First-principles data

When Al4CN2O (I-42m) (at 6 GPa) is calculated with DD-r2SCANH, the calculated energy gap is 3.8 eV.
We ran AM05 on Pd₃In (Pm3̄m) and found that its calculated energy gap is 0.0 eV.
We ran HISS on anti-CdI2-type dititanium monoxide (P3̄m1) (-2% uniaxial strain along [1-100]) and found that its calculated energy gap is 0.0 eV.
We ran GW (G0W0@r2SCAN) on Ba₄RhAsCl₂ (P2/m) and found that its calculated energy gap is 1.5 eV.
We ran WC on GeSi₂ (P3̄m1) (+1.5% biaxial strain in the (0001) plane) and found that its calculated energy gap is 0.4 eV.
We ran HSE03+SOC on ordered Rb₂S₀.₅Se₀.₅ (P4/mmm) (+0.5% biaxial strain in the (001) plane) and found that its calculated energy gap is 2.5 eV.
Experimentally, unstrained AgInTe2 (I-42d) has a band gap of 0.99 eV (300 K, indirect, absorption). We ran evGW0@r2SCAN on silver indium ditelluride (AgInTe₂) (I4̄2m) (-0.5% biaxial strain in the (110) plane) and found that its calculated energy gap is 1.9 eV.
When Ti₂W₂C₃ (C2/m) is calculated with HSE06, the calculated energy gap is 0.0 eV.
When disodium disulfide (NaS) (P1̄) (on the lattice of NaSe) is calculated with GW (G0W0@HSE06), the calculated energy gap is 4.2 eV.
We ran LC-ωPBE on Ca2STe (R-3m) and found that its calculated energy gap is 6.7 eV.
We ran PBEsol on ordered In₀.₇₅Al₀.₂₅Sb₀.₇₅As₀.₂₅ (Cm) (remark: doubtful: the gap is so narrow that the bands may be crossed or inverted) and found that its calculated energy gap is 0.0 eV.
We ran v2-sregTM on ordered YSc₀.₅In₀.₅N₂ (Cmmm) (at 5 GPa) and found that its calculated energy gap is 1.0 eV.
When ordered Ga₀.₂₅Al₀.₇₅P₀.₂₅As₀.₇₅ (Amm2) (+3% biaxial strain in the (001) plane) is calculated with PBEsol+D3(BJ), the calculated energy gap is 0.9 eV.
We ran PBEsol+DMFT on MnZn₃Te₄ (P4̄2m) (-0.8% biaxial strain in the (110) plane) and found that its calculated energy gap is 1.5 eV.
When Ni₆Ge₂Si (P6̄2m) is calculated with r2SCAN, the calculated energy gap is 0.0 eV.
When Ag₅In (P6̄m2) is calculated with HSE06, the calculated energy gap is 0.0 eV.